DFT results

compound; symmetry; case; functional; remark; average DOS within approximately ±0.4 eV of the Fermi level [states/eV per atom]
tetragonal Ta₂Si; #140; substitutional Mo on the Ta site, 1 in 16; r2SCAN; -; 0.564
cubic NiNb₃; #223; -; HSE06; -; 0.831
YB; R-3m; neutral Y interstitial, 28-atom cell; HSE06; -; 0.480
tetragonal MgCa₄; #87; -; PBEsol; -; 1.175
monoclinic Mo₂TiS₃Se₃; #8; -; LDA; -; 0.388
hexagonal Ni₃V₄; #191; -; mBEEF; -; 1.059
monoclinic YCa₂SrSe₄; #10; -; HSEsol; -; 0.243
AgAl6; I4/mmm; neutral Al vacancy (site 1 of 3), 35-atom cell; HSE06; doubtful; 0.277
Ca3AuAl3Ge2; P31m; -; SCAN; -; 0.188
L12 Ru₃Nb; -; substitutional Ta on the Nb site, 1 in 8; r2SCAN; -; 1.054
tetragonal Cu₄RbSe₃; #123; substitutional Zn on the Cu site, 1 in 16; LDA; -; 0.392
tetragonal ZnCu₂Au; #139; substitutional In on the Au site, 1 in 8; MS-B86bl; -; 0.299
rhombohedral ordered InTe₀.₅Se₀.₅; #166; substitutional P on the Se site, 25% P; HSE06; doubtful; 0.345
hexagonal Cr₂Ti₃Si₃; #193; substitutional Hf on the Ti site, 1 in 12; r2SCAN+SOC; -; 0.685
tetragonal CuPdV₂; #123; substitutional Zn on the Cu site, 1 in 8; r2SCAN+SOC; -; 0.958
monoclinic WNb₃S₈; #8; neutral S monovacancy (site 7 of 8), 36-atom cell; vdW-DF; -; 0.524